First-principles data

| Compound | Space group | System | Method | Remark | Result | measured |
|---|---|---|---|---|---|---|
| ordered In$_{0.5}$Ga$_{1.5}$O$_3$ | Cm | - | GGA-PBEsol | - | unit cell dimension b 3.156 Å; D$_{calc}$ 6.100 g/cm^3; average nearest-neighbor distance ⟨d$_{NN}$⟩ 1.886 Å; β (conventional cell) 107.7 deg | - |
| TlGaS$_2$ | P$\bar{6}$m2 | - | PBE+rVV10L | doubtful: it includes the strain energy of another functional's geometry | enthalpy of formation -0.36 eV atom⁻¹ | - |
| TaSiC2 | P63mc | - | GGA-PBEsol | - | volume per atom 12.2 Å3/atom | - |
| ordered ZnSe$_{0.5}$S$_{0.5}$ | P3m1 | - | Stillinger-Weber (force field) | - | volume per atom 21.3 Å3/atom | - |
| WCr$_2$B$_3$ | Amm2 | - | GGA-PBEsol | - | volume per atom 8.9 Å3/atom | - |
| CoFe3 | P4/mmm | +1.5% biaxial strain in the (001) plane | GGA-PBEsol | - | lattice parameter a 2.838 Å; cell length c 5.533 Å; D$_{calc}$ 8.437 g/cm^3; average nearest-neighbor distance ⟨d$_{NN}$⟩ 2.436 Å; minimum first-shell coordination distance d$_{min}$ of Co 2.434 Å; longest center-to-vertex distance in the Co coordination polyhedron 2.434 Å | - |
| AgBGe | P63/mmc | on the lattice of AgBSi | rev-vdW-DF2 | - | calculated E$_g$ 0.00 eV | - |
| WZrS$_2$Te$_2$ | P$\bar{6}$m2 | - | PBE+D3(BJ) | - | D$_{calc}$ 7.260 g/cm^3; average nearest-neighbor distance ⟨d$_{NN}$⟩ 2.650 Å; lattice parameter a 3.521 Å; cell length c 12.66 Å; avg. NN distance at the Zr site (6 neighbors) 2.571 Å | - |
| Li$_3$NbO$_4$ | Pnma | lattice parameters set to Li$_3$VO$_4$ values | HSE06 hybrid DFT | - | calculated E$_g$ 6.95 eV | - |
| LaTiSi | I41md | - | MACE-MPA-0 (machine-learned potential) | - | lowest optical phonon frequency at Γ (imaginary shown as negative) 70.30 cm-1 | - |
| ordered Cd$_{0.75}$Hg$_{0.25}$Se$_{0.75}$Te$_{0.25}$ | P3m1 | - | GGA-PBEsol | - | lowest optical phonon frequency at Γ (imaginary shown as negative) 20.59 cm-1 | - |
| D022 TiAl$_3$ | - | -0.8% axial strain in the [110] direction | PET-OMat-S (machine-learned potential) | - | volume per atom 15.7 Å3/atom | - |
| CsLiSO | P3m1 | - | r2SCAN meta-GGA | - | volume per atom 25.7 Å3/atom | - |
| ordered Sn$_{0.25}$Si$_{0.75}$ | R3m | +3% [0001] uniaxial strain, lateral dimensions fixed | GGA-PBEsol | - | E$_{strained}$ − E$_{unstrained}$ 9.839 meV per atom; stress along the uniaxial loading direction (positive for tension) 4.397 GPa | - |
| ordered WS$_{1.5}$Te$_{0.5}$ | Pmn2$_1$ | - | HSE06@PBE | - | calculated E$_g$ 0.84 eV | - |
| hcp Ru | P63/mmc | +0.5% biaxial strain in the (0001) plane | GGA-PBEsol | - | strain component in the direction normal to (0001) -0.286 % | - |
| ordered PtSe$_{0.25}$S$_{1.75}$ | - | free-standing 2D crystal, biaxially strained in plane by +0.5% | GLLB-SC | - | m$_h$* (harmonic average over directions) 0.970 m0 | - |
| ZnSn5O6 | P4mm | - | HSE06@PBE | - | calculated smallest valence-to-conduction band gap at the same k-point 2.182 eV | - |
| BiTaO$_4$ | Cmmm | - | DFT-LDA | - | calculated E$_g$ 1.81 eV | BiTaO4 (phase not stated): band gap = 2.7 eV |
| Pb$_5$SnSe$_6$ | P2/m | (010) biaxial strain, ε = +1.6% | r2SCAN meta-GGA | - | calculated E$_g$ 0.24 eV | - |
| RuCoVSi$_6$ | P3m1 | - | r2SCAN meta-GGA | - | density of states within about 0.2 eV of the Fermi energy 0.476 states/eV per atom | - |
| Sn2Ge2Se5S3 | - | sheet, -1.2% biaxial strain in its plane | GGA-PBEsol | - | calculated E$_g$ 0.28 eV | - |
| GeSb$_2$Te$_4$ | I$\bar{4}$m2 | - | GGA-PBE | - | enthalpy of formation -0.01 eV atom⁻¹ | GeSb2Te4 (phase not stated): formation enthalpy = -92 kJ/mol |
| beta′-AgZn | - | - | GGA-PBE | - | D$_{calc}$ 8.896 g/cm^3; average nearest-neighbor distance ⟨d$_{NN}$⟩ 2.759 Å; lattice parameter a 3.186 Å; avg. NN distance at the Ag site (8 neighbors) 2.759 Å | a = 3.15 Å (β, CsCl type) |